Computed values

bare TiN(100), reaction [C5H7O2]* + Mo(C6H6)2 → [C5H7O2]Mo(C6H6)* + C6H6 at a full inhibitor layer of acetylacetone (enol) (bound by Hacac → C5H7O2* + ½ H2; 3.4 per nm²), 1.78 nm² cell, gas at 10 Pa; transition-state theory on rev-vdW-DF2//r2SCAN+rVV10 (remark: not checked against measurements; a higher saddle may lie on the way; a spectator ligand has slipped on or left its metal; a structure isn't fully relaxed; an unconfirmed saddle; with estimated vibrations); lg of the reactive collision probability at the surface at 250 °C -38.7
fluorine-functionalized amorphous HfO2 at a coverage of 6.7 F/nm², reaction F* + BuSH → SBu* + HF (BuSH = butanethiol), 1.19 nm² supercell, gas pressure 10 Pa; transition-state theory on r2SCAN+rVV10 (remark: this method missed its lab check on sticking probabilities; one patch of a glass that a learned potential made; the slab has a lower form); lg of the reactive collision probability at the surface at 250 °C -8.6
a-Al2O3 with an OH site density of 7.2 sites/nm², reaction [C6H6N]* + Mo(C6H6)2 → [C6H6N]Mo(C6H6)* + C6H6 at a full inhibitor layer of aniline (bound by aniline + OH* → C6H6N* + H2O; 4.5 per nm²), less one molecule per cell,, 1.11 nm² supercell, gas pressure 10 Pa; transition-state theory on HSE06-D3(BJ)//r2SCAN+rVV10 (remark: not checked against measurements; a structure isn't fully relaxed; from a constrained structure, not a true saddle; one patch of a glass that a learned potential made; the slab has a lower form; the true top may be higher; with estimated vibrations); lg of the reactive collision probability at the surface at 250 °C -22.6
gas-phase oxidative addition of SiH2Cl2 to Mo(CO)5 to form MoH(SiHCl2)(CO)5; transition-state theory with Eckart tunneling on ωB97M-V//ωB97X-D3(BJ) (ωB97X-V for some structures) (remark: this method missed its lab check on rates; in ωB97M-V at 300 °C it's limited by collisions, so only an upper bound; overstated, as the saddle lies below the reactants; may be far slower at low pressure; another path may be far faster); decadic logarithm of the fraction of reactive collisions in the infinite-pressure limit at 100 °C 0.0; decadic logarithm of the fraction of reactive collisions in the infinite-pressure limit at 200 °C 0.0; decadic logarithm of the fraction of reactive collisions in the infinite-pressure limit at 300 °C 0.0; decadic logarithm of the fraction of reactive collisions in the infinite-pressure limit at 400 °C -0.2
gas-phase reaction between MoO2Br2 and SiCl3 yielding MoO2Br and SiBrCl3 by abstraction; transition-state theory with Eckart tunneling on ωB97M-V//ωB97X-D3(BJ) (remark: not checked against measurements; overstated, as the saddle lies below the reactants); decadic logarithm of the fraction of reactive collisions in the infinite-pressure limit at 100 °C -4.0; decadic logarithm of the fraction of reactive collisions in the infinite-pressure limit at 200 °C -4.4; decadic logarithm of the fraction of reactive collisions in the infinite-pressure limit at 300 °C -4.6; decadic logarithm of the fraction of reactive collisions in the infinite-pressure limit at 400 °C -4.8
gas-phase reaction MoO2Cl2 + C6H5OH → MoO(OC6H5)(OH)Cl2, second reactant: a molecular model of a phenolic hydroxyl; surface modeled: an oxidised carbon mask, or a resist; transition-state theory with Eckart tunneling on ωB97M-V//ωB97X-D3(BJ) (remark: not checked against measurements); decadic logarithm of the fraction of reactive collisions in the infinite-pressure limit at 100 °C -16.1; decadic logarithm of the fraction of reactive collisions in the infinite-pressure limit at 200 °C -14.1; decadic logarithm of the fraction of reactive collisions in the infinite-pressure limit at 300 °C -12.8; decadic logarithm of the fraction of reactive collisions in the infinite-pressure limit at 400 °C -11.9
AlN(0001) with every outermost Al atom capped, 75% by NH2 and 25% by NH3, reaction N-H* + Ru(acac)2(CO)2 → N-Ru(acac)(CO)2* + Hacac (Ru(acac)2(CO)2 = bis(acetylacetonato)dicarbonylruthenium), 1.00 nm² supercell, gas pressure 10 Pa; transition-state theory on ωB97M-V//r2SCAN+rVV10 (remark: r2SCAN+rVV10 missed its lab check on sticking probabilities; a higher saddle may lie on the way; no saddle was found; the polar slab has an unscreened field); lg of the reactive collision probability at the surface at 250 °C -10.9
gas-phase insertion Pt(CH3)2(cod) + SiF2 → Pt(SiF2CH3)(CH3)(cod), cod: 1,5-cyclooctadiene; transition-state theory with Eckart tunneling on ωB97M-V//ωB97X-D3(BJ) (remark: this method missed its lab check on rates; overstated, as the saddle lies below the reactants; may be far slower at low pressure); decadic logarithm of the fraction of reactive collisions in the infinite-pressure limit at 100 °C -3.0; decadic logarithm of the fraction of reactive collisions in the infinite-pressure limit at 200 °C -3.7; decadic logarithm of the fraction of reactive collisions in the infinite-pressure limit at 300 °C -4.1; decadic logarithm of the fraction of reactive collisions in the infinite-pressure limit at 400 °C -4.4